First-principles data

Within HSE06 ΔSCF on r²SCAN+rVV10 geometries, a Cl atom (bonded to Ta; accepting an H bond from O; one of 4 alike) of intact adsorbed TaCl5 on amorphous Al2O3 with a surface OH density of 7.2 nm⁻² (adsorbed at a surface density of 0.90 × 10¹⁴ per cm²) (remark: not checked against measurements; one small patch, and a learned potential made the glass; the surface is metastable, as it has a lower form; a bond of the surface opens) is found to have a Cl 2p3/2 BE relative to that of Cl bound to Ta in TaCl5 vapor (2.27 Å from the adjacent heavy atom) of -3.02 eV.
The reaction HCOOH → O2CH* + H* (by O-H scission) on amorphous HfO2 with 6.7 OH per nm² (1.19 nm² cell) was studied in HSE06-D3(BJ)//r²SCAN+rVV10 (remark: not checked against measurements; one patch of a glass that a learned potential made; other bonds change too), where its reaction energy from the separated reactants to the adsorbed products equals -1.41 eV.
1T-ZrSe2 (monolayer, free-standing), defect: V_Se was studied in r²SCAN+rVV10 (remark: a shallow level, mostly set by the cell's size; depends on the cell's size; such values missed their lab check), where its (2+/+) thermodynamic transition level above the valence band edge equals 0.44 eV, its (2+/+) thermodynamic transition level below the conduction band edge equals 0.40 eV, its ε(+2/+1) vs. vacuum equals -5.55 eV, its (+/0) thermodynamic transition level above the valence band edge equals 0.69 eV, its (+/0) thermodynamic transition level below the conduction band edge equals 0.15 eV and its ε(+1/0) vs. vacuum equals -5.30 eV.
dissociation of adsorbed CH3NH into CH3N* and H* on Si-terminated Mo5Si3(110) was studied in optB88-vdW//rev-vdW-DF2 (remark: not checked against measurements), where its reaction energy at infinite separation of the adsorbed species equals -0.33 eV.